Calculated properties

| formula | space group | case | functional | electron affinity [eV] |
|---|---|---|---|---|
| MgGeN2 | P3m1 | (11-20) surface, 6.5 Å film | DFT (PBE) | 4.03 |